Mn2IrPd (P4/mmm) (on the lattice of Mn2CoPd) was studied in PBE, where its mean distance to the closest neighbouring atom equals 2.591 angstrom and its average distance from the Ir site to its 8 nearest neighbors equals 2.584 angstrom.